DFT results

O11Se2V2 (C2/c) was studied in PBE+U, where its magnetic moment equals 0.00 μ_B/atom.

Within PBE+D3(BJ), S7SeVW3 (P3m1) is found to have a magnetic moment of 0.06 μ_B/atom.

KNaVF5 (Cmcm) was studied in PBE+U, where its magnetic moment equals 0.25 μ_B/atom.

Within DFT-r2SCAN, α-Sr2CrO4 (I4/mmm) is found to have a magnetic moment of 0.29 μ_B/atom.